| formula | symmetry | case | functional | n at 589 nm including e–h interaction | measured |
|---|---|---|---|---|---|
| ilmenite-type MgGeO3 | R-3 | -0.5% uniaxial strain along [1-100] | HSE06+BSE | 1.897 | unstrained MgGeO3 (phase not stated): refractive index = 1.759 (at 589 nm, greatest principal value) |
| orthorhombic beryllium silicon nitride | Pna2_1, orthorhombic | (010) in-plane biaxial strain of -1.5% | HSE06+BSE | 2.141 | - |
| hexagonal BaO (barium oxide) | P6_3mc, hexagonal | - | HSE06+BSE | 2.072 | BaO (rock-salt, Fm-3m): refractive index = 1.98 (at 589 nm) |
| monoclinic hafnium oxide | P2_1/c, monoclinic | shear strain of +3% between the [010] and [001] directions | HSE06+BSE | 2.221 | HfO2 (monoclinic, P21/c): refractive index = 1.89 (film, at 630 nm, sputtered 180 min, 780 nm thick, spectrophotometry) |